Computed values

beta-Si3N4, Bi(Si), net charge +1 e by r²SCAN -> average net Bader charge of 3 nitrogen atoms at a distance of 3.3 Å from the defect centre -2.30 e, Si Bader charge (one atom, 3.8 Å from the defect center) 3.08 e
AlN(10-10) fully covered with Al-OH and N-H groups (one OH per top Al, one H per top N), surface N atom (bonded to H and 3 Al; donating an H bond to O; 1.7 Å below the surface's top heavy atom; one of 6 alike) by r2SCAN on r2SCAN+rVV10 geometries (remark: the surface is metastable, as it has a lower form) -> Bader charge on N in the ground state -2.07 e, N Bader charge (core-hole state, incl. hole charge) -1.61 e
gallium nitride GaN, W(Ga), net charge +3 e by r²SCAN -> average net Bader charge of 4 nitrogen atoms at a distance of 1.9 Å from the defect centre -1.50 e, N Bader charge (one atom, 3.2 Å from the defect center) -1.61 e, average net Bader charge of 12 gallium atoms at a distance of 3.3 Å from the defect centre 1.62 e
α-cristobalite SiO2(101) with 4.9 single silanols per nm², N atom (in C9H17HfN2O3; bonded to 2 C and Hf; accepting an H bond from O; one of 2 alike) of the adsorbed product of the step O-Hf(C5H5)(NMe2)2* + O3 → O-Hf(NMe2)2(C5H5O3)* (earlier: HfCp(NMe2)3 binds at O-H and loses NMe2 as HNMe2), coverage 0.61 per nm² by r2SCAN on r2SCAN+rVV10 geometries (remark: the product may have lower forms) -> Bader charge on N in the ground state -1.30 e, N Bader charge (core-hole state, incl. hole charge) -1.19 e, Bader electron gain ΔN of the adsorbate in response to core ionization (overestimates the transferred charge) 0.14, spread of the N 1s initial-state shifts across like atoms (highest minus lowest) 0.27 eV